DFT results

[r2SCAN+rVV10//rev-vdW-DF2] H atom transfer from adsorbed CH2NH to the Si-terminated CoSi2(111) surface, leaving CH2N* (remark: not checked against measurements): reaction energy with each species adsorbed separately = 0.13 eV
[r2SCAN+rVV10] amorphous HfO2 with 6.7 OH/nm², reaction O-H* + hexyne → O-(hexyne·H)* (hexyne = 3-hexyne), 1.19 nm² periodic slab model (remark: not checked against measurements; one patch of a glass that a learned potential made): reaction energy with the products still adsorbed, referenced to the separated reactants = -1.93 eV
[rev-vdW-DF2] dissociation of adsorbed MoO(OH)Cl2 into adsorbed MoO2Cl2 and H on Mo(111) (remark: this method puts whole depositions too far uphill): reaction energy with each species adsorbed separately = -0.54 eV
[rev-vdW-DF2//r2SCAN+rVV10] otherwise clean GaN(10-10), reaction CH3* + H* → CH4(g) (recombinative desorption) at two bonded surface atoms (Al-CH3 and N-H), 1.32 nm² cell (remark: not checked against measurements): reaction energy to the separated products = 1.43 eV
[HSE06-D3(BJ)//r2SCAN+rVV10] hydrogen-passivated germanium (110) surface outside the reaction site, reaction SiH2Cl* → SiH* + HCl(g) (elimination from an adsorbed fragment; the group's Cl leaves with one of its own H atoms) at two bonded surface atoms (Ge-SiH2Cl and Ge-H), 1.36 nm² simulation cell (remark: not checked against measurements): reaction energy to the separated products = 2.79 eV, surface reaction energy excluding product desorption = 2.46 eV, energy of desorption of the gaseous product = 0.33 eV
[optB88-vdW//rev-vdW-DF2] dissociation of adsorbed SiH2I into adsorbed SiHI and adsorbed H on the Si-terminated (021) surface of C49-TiSi2 (indexed with a < c < b) (remark: not checked against measurements): reaction energy with each species adsorbed separately = -0.16 eV
[r2SCAN+rVV10] clean (001) surface of GaAs in the c(4×4)β structure, reaction SiH4(g) → SiH3* + H* (dissociative adsorption) at the two atoms of one dimer (bare As and bare As), central member of a block of dimers, supercell area 1.28 nm² (remark: not checked against measurements; other bonds change too): reaction energy relative to the separated reactants = 0.67 eV
[rev-vdW-DF2] step with initial state cyclo[CCCHCHCHCH]* and final state CCHCHCHCHC* on Ru (0001) (remark: not checked against measurements): reaction energy with each species adsorbed separately = -0.94 eV
[rev-vdW-DF2//r2SCAN+rVV10] amorphous SiO2 with 4.1 OH/nm², reaction [C4H9O3P]H* + Ru(EtCp)(dmpd) → [C4H9O3P]Ru(EtCp)* + Hdmpd (Ru(EtCp)(dmpd) = (2,4-dimethylpentadienyl)(ethylcyclopentadienyl)ruthenium) at a full inhibitor layer of butylphosphonic acid (bound by BuPO3H2 + OH* → PC4H10O3* + H2O; 3.4 per nm²), less one molecule per cell,, 1.45 nm² periodic slab model (remark: not checked against measurements; one patch of a glass that a learned potential made; the slab has a lower form): reaction energy with the products still adsorbed, referenced to the separated reactants = -0.94 eV, ΔE_rxn (separated reactants → separated products) = 0.84 eV
[optB88-vdW//rev-vdW-DF2] surface reaction Si(CH3)(OC(CH3)(CHC(CH3)(O)))(ads) → SiOC(CH3)(CHC(CH3)(O))(ads) + CH3(ads) on Ni(111) (remark: not checked against measurements): reaction energy with each species adsorbed separately = 0.72 eV
[rev-vdW-DF2] reaction WO2Cl2* + SiH3* → WO2Cl* + SiH3Cl* on the Si-terminated tetragonal WSi2(112) surface (remark: this method puts whole depositions too far uphill): reaction energy with each species adsorbed separately = 0.43 eV
[r2SCAN+rVV10//rev-vdW-DF2] reaction Al(MeCp)Cl* → Al(MeCp)* + Cl* on Al/Sc-terminated Al3Sc(111) (remark: this method puts whole depositions too far uphill): reaction energy with each species adsorbed separately = -0.27 eV